First-principles data

Task: estimate the r2SCAN+rVV10 result for WTiSSe3 in P3m1, no. 156 (+3% isotropic strain within the (0001) plane).
Answer: DOS within ~0.2 eV of EF 0.182 states/eV per atom

When LiBr (Fm-3m) is measured, the band gap is 7.95 eV (NaCl structure).
Q: What does GW (G0W0@PBE) give for rock-salt LiBr?
A: The calculated smallest direct gap is 7.324 eV.